Crystal	Symmetry	Method	Result
C8H10ClNO3	P-1	r²SCAN+rVV10	single-crystal elastic constant C24 -17.9 GPa; single-crystal elastic constant C25 -2.9 GPa; single-crystal elastic constant C26 10.6 GPa; single-crystal elastic constant C34 -21.6 GPa; single-crystal elastic constant C35 -0.4 GPa; single-crystal elastic constant C36 6.0 GPa
Ge1 I2 La2	#166	r²SCAN+rVV10	modulus of rigidity 14.1 GPa; tensile modulus 35.4 GPa; Poisson's ratio σ 0.26; mass per unit volume 5.35 g/cm3; bulk modulus B 22.9 GPa; universal elastic anisotropy index 1.4
C16H17NO2	#2	r²SCAN+rVV10 shifted to the HSE06 gap	589 nm refractive index along an indicatrix axis inclined at 31° to a 1.56; n (λ = 589 nm, E at 42° to b) 1.93; refractive index at 589 nm at 33° to the c axis 2.01
Ba1 Fe1 Ni3 O8	#12	HSE06	calculated direct band gap 2.31 eV
Ni1 O6 Pr2 Zr1	#14	r²SCAN+U	largest local spin moment inside an atomic sphere, neglecting 4f moments 1.71 μB; energy of the lowest competing magnetic order relative to the lowest altermagnetic order -3.2 meV per magnetic atom
Mg5In	Cmmm	r2SCAN	ħω_p (intraband, unscreened) 7.57 eV; lowest principal unscreened plasma frequency 7.51 eV; lowest plasmon excitation energy 11.22 eV; plasmonic quality factor −ε1/ε2 at 633 nm 2.3; fraction of incident sunlight absorbed by an opaque specimen 13 %; visible light transmission (VLT) through a 10 nm film 20 %
Co1 In4 Mg1	#140	r2SCAN	3d orbital population per Co atom (occupied states) 7.9; band center ε_3d − EF of occupied Co states -1.64 eV; 5s orbital population per In atom (occupied states) 1.2; band center ε_5s − EF of occupied In states -5.22 eV; 5p orbital population per In atom (occupied states) 2.2; band center ε_5p − EF of occupied In states -3.21 eV
TaVAl	Amm2	r2SCAN	calculated band gap 0.00 eV